First-principles data

Si–Si$_{0.75}$Ge$_{0.21875}$Sn$_{0.03125}$ heterointerface, pseudomorphic on Si$_{0.5}$Ge$_{0.5}$(001) by HSE06+SOC => electron barrier from the first layer into the second 0.243 eV, hole barrier from the first layer into the second -0.150 eV, computed first layer's gap 0.793 eV, computed second layer's gap 0.885 eV
SnGaCo$_6$(1 1 2) slab (P4/mmm) by r²SCAN => surface energy 1.59 J/m2
P-31m BaSb2O6(11-20) on Pnnm FeSe2(001) by r2SCAN+rVV10 => work of separation 1.38 J/m², shortest distance across 1.85 Å, interface dipole -0.343 eV
hexagonal Ru (0001)/tetragonal Cu$_2$HgSiTe$_4$ (110) interface by r2SCAN+rVV10 with HSE06 band edges (remark: this method failed a lab check: a barrier's change between two metals on one substrate) => electron barrier 0.150 eV, hole barrier 0.544 eV
Li2SiS3 (Cmc21) by r²SCAN => volume 19.6 Å³/atom
Fm-3m Pt(111) on Fd-3m LaPt2(111) by r2SCAN+rVV10 => work of separation 4.12 J/m², shortest distance across 2.59 Å, contact potential 2.45 eV
tetragonal Y$_2$BiO$_2$ (101)/trigonal Tm$_2$O$_2$S (01-11) interface by r2SCAN+rVV10 with HSE06 band edges (remark: this method failed a lab check: a barrier's change between two metals on one substrate; 4f levels left out) => electron barrier 0.685 eV, hole barrier 3.45 eV
trigonal ThCu$_2$P$_2$ (10-11) on top of tetragonal SnO$_2$ (100) by r2SCAN+rVV10 => work of separation 1.19 J/m², shortest distance across 2.09 Å, interface dipole -1.75 eV